First-principles data

r²SCAN predicts that an O atom (bonded to 3 In and 1 Zn; to 3 In and 2 Zn without the defect; 3.80 Å from the defect) at interstitial H (charge -1; as H on metal; nearest metals Ga at 1.8 Å, Zn at 1.8 Å, Zn at 2.0 Å, Ga at 2.7 Å and In at 3.5 Å) in amorphous InGaZnO₄ cooled from the melt at 270 K/ps (remark: not checked against measurements; a learned potential made the glass; usually not the lowest form at this charge; without the cell's charged background, about 0.2 eV higher per unit of positive charge; with the core hole its sign may differ) has an initial-state O 1s core-level shift (CLS) from the mean O binding energy in the defect-free film of -0.25 eV and an initial-state ΔBE(O 1s) vs. the same atom without the defect of 0.02 eV.
r²SCAN predicts that an O atom (bonded to 3 In and 1 Ga; 3.76 Å from the defect) at an O vacancy (charge 0; the missing O was bonded to 4 In; nearest metals In at 1.9 Å, In at 2.1 Å, In at 2.2 Å, In at 2.6 Å and In at 3.6 Å) in In-Ga-O in the amorphous phase (In:Ga at. ratio 2:1) (remark: not checked against measurements; a learned potential made the glass; it may ionize in a larger cell; with the core hole its sign may differ) has an initial-state O 1s core-level shift (CLS) from the mean O binding energy in the defect-free film of -0.03 eV and an initial-state ΔBE(O 1s) vs. the same atom without the defect of -0.10 eV.
r²SCAN predicts that an O atom (bonded to 1 Ga and 2 Zn; 2.53 Å from the defect) at interstitial H (charge -1; as H on metal; nearest metals Ga at 1.6 Å, Zn at 2.4 Å, Ga at 3.0 Å, Ga at 3.2 Å and Zn at 3.3 Å) in Ga-Zn-O in the amorphous phase (Ga:Zn at. ratio 1:1) (remark: not checked against measurements; a learned potential made the glass; usually not the lowest form at this charge; without the cell's charged background, about 0.2 eV higher per unit of positive charge; with the core hole its sign may differ) has an initial-state O 1s core-level shift (CLS) from the mean O binding energy in the defect-free film of -0.83 eV and an initial-state ΔBE(O 1s) vs. the same atom without the defect of -0.11 eV.
r²SCAN gives an O atom (bonded to 2 In and 1 Zn; 3.08 Å from the defect) at an O vacancy (charge 0; the missing O was bonded to 3 In; nearest metals In at 1.6 Å, In at 2.0 Å, In at 2.3 Å, In at 3.6 Å and In at 3.6 Å) in amorphous In-Zn oxide (In:Zn = 2:1) (remark: not checked against measurements; a learned potential made the glass; it may ionize in a larger cell; with the core hole its sign may differ) an initial-state O 1s core-level shift (CLS) from the mean O binding energy in the defect-free film of 0.23 eV and an initial-state ΔBE(O 1s) vs. the same atom without the defect of 0.12 eV.
r²SCAN gives an O atom (bonded to 1 Ga and 2 Zn; 3.84 Å from the defect) at an O vacancy (charge +2; the missing O was bonded to 1 Ga and 2 Zn; nearest metals Zn at 1.9 Å, Ga at 2.4 Å, Zn at 2.5 Å, Ga at 2.8 Å and Zn at 3.6 Å) in amorphous oxide with a metal composition of In:Ga:Zn = 1:3:6 (remark: not checked against measurements; a learned potential made the glass; without the cell's charged background, about 0.2 eV higher per unit of positive charge; with the core hole its sign may differ) an initial-state O 1s core-level shift (CLS) from the mean O binding energy in the defect-free film of -0.11 eV and an initial-state ΔBE(O 1s) vs. the same atom without the defect of 0.04 eV.
r²SCAN predicts that an O atom (bonded to 4 In; 3.41 Å from the defect) at an O vacancy holding one H (charge +1; as H on metal; the missing O was bonded to 3 In and 1 Ga; nearest metals Ga at 1.8 Å, In at 2.3 Å, In at 2.4 Å, In at 2.8 Å and In at 3.7 Å) in amorphous In-Ga oxide (In:Ga = 3:1) (remark: not checked against measurements; a learned potential made the glass; without the cell's charged background, about 0.2 eV higher per unit of positive charge; with the core hole its sign may differ) has an initial-state O 1s core-level shift (CLS) from the mean O binding energy in the defect-free film of 0.01 eV and an initial-state ΔBE(O 1s) vs. the same atom without the defect of 0.07 eV.
r²SCAN gives an O atom (bonded to 1 In, 1 Ga and 1 Zn; 2.97 Å from the defect) at an O vacancy (charge 0; the missing O was bonded to 1 In and 2 Ga; nearest metals Ga at 1.5 Å, In at 1.7 Å, Ga at 2.9 Å, In at 3.0 Å and Zn at 3.2 Å) in amorphous oxide with a metal composition of In:Ga:Zn = 4:2:3 (remark: not checked against measurements; a learned potential made the glass; with the core hole its sign may differ) an initial-state O 1s core-level shift (CLS) from the mean O binding energy in the defect-free film of 0.01 eV and an initial-state ΔBE(O 1s) vs. the same atom without the defect of 0.37 eV.
r²SCAN predicts that an O atom (bonded to 2 Ga and 2 Zn; to 2 Ga and 1 Zn without the defect; 2.93 Å from the defect) at an O vacancy (charge 0; the missing O was bonded to 1 In, 1 Ga and 1 Zn; nearest metals Ga at 1.4 Å, Zn at 1.5 Å, In at 2.8 Å, Ga at 3.3 Å and Zn at 3.5 Å) in amorphous oxide with a metal composition of In:Ga:Zn = 1:1:4 (remark: not checked against measurements; a learned potential made the glass; with the core hole its sign may differ) has an initial-state O 1s core-level shift (CLS) from the mean O binding energy in the defect-free film of 0.08 eV and an initial-state ΔBE(O 1s) vs. the same atom without the defect of -0.10 eV.
r²SCAN gives an O atom (bonded to 2 In and 1 Ga; to 3 In and 1 Ga without the defect; 3.20 Å from the defect) at interstitial H (charge -1; as a hydroxyl; nearest metals Ga at 2.5 Å, Ga at 2.6 Å, In at 2.8 Å, Ga at 3.1 Å and Ga at 3.1 Å) in amorphous oxide with a metal composition of In:Ga:Zn = 2:1:1 (remark: not checked against measurements; a learned potential made the glass; it may ionize in a larger cell; metals trap two of the electrons, and in HSE06 such forms are almost never as stable as charge +1; includes a lasting rearrangement of the glass; without the cell's charged background, about 0.2 eV higher per unit of positive charge; with the core hole its sign may differ) an initial-state O 1s core-level shift (CLS) from the mean O binding energy in the defect-free film of -0.42 eV and an initial-state ΔBE(O 1s) vs. the same atom without the defect of -0.23 eV.
r²SCAN gives an O atom (bonded to 4 In; 3.32 Å from the defect) at interstitial H (charge +1; as a hydroxyl; nearest metals In at 2.5 Å, In at 2.6 Å, In at 2.8 Å, In at 2.9 Å and In at 2.9 Å) in amorphous oxide with a metal composition of In:Ga:Zn = 10:1:1 (remark: not checked against measurements; a learned potential made the glass; the structure isn't a minimum in HSE06; includes a lasting rearrangement of the glass; without the cell's charged background, about 0.2 eV higher per unit of positive charge; with the core hole its sign may differ) an initial-state O 1s core-level shift (CLS) from the mean O binding energy in the defect-free film of -0.02 eV and an initial-state ΔBE(O 1s) vs. the same atom without the defect of 0.18 eV.
r²SCAN predicts that an O atom (bonded to 3 Ga; 3.63 Å from the defect) at interstitial H (charge -1; as a hydroxyl; nearest metals Ga at 2.6 Å, Ga at 2.6 Å, Ga at 2.7 Å, Ga at 2.8 Å and Ga at 2.8 Å) in In-Ga-O in the amorphous phase (In:Ga at. ratio 1:5) (remark: not checked against measurements; a learned potential made the glass; metals trap two of the electrons, and in HSE06 such forms are almost never as stable as charge +1; includes a lasting rearrangement of the glass; without the cell's charged background, about 0.2 eV higher per unit of positive charge; with the core hole its sign may differ) has an initial-state O 1s core-level shift (CLS) from the mean O binding energy in the defect-free film of 0.58 eV and an initial-state ΔBE(O 1s) vs. the same atom without the defect of -0.16 eV.
r²SCAN predicts that an O atom (bonded to 1 In, 1 Ga and 2 Zn; 2.85 Å from the defect) at an O vacancy (charge 0; the missing O was bonded to 3 In and 1 Ga; nearest metals Ga at 1.6 Å, In at 1.8 Å, In at 2.4 Å, In at 2.7 Å and In at 3.4 Å) in amorphous In-Ga-Zn oxide (In:Ga:Zn = 3:1:1) (remark: not checked against measurements; a learned potential made the glass; with the core hole its sign may differ) has an initial-state O 1s core-level shift (CLS) from the mean O binding energy in the defect-free film of -0.15 eV and an initial-state ΔBE(O 1s) vs. the same atom without the defect of -0.14 eV.